DFT results

## YZr4O9 (P1)
r2SCAN shifted to the HSE06 gap results
refractive index at 589 nm (at 18° from a): 1.92
refractive index at 589 nm (at 40° from b): 1.94
refractive index at 589 nm (nearly perpendicular to the ab plane): 2.19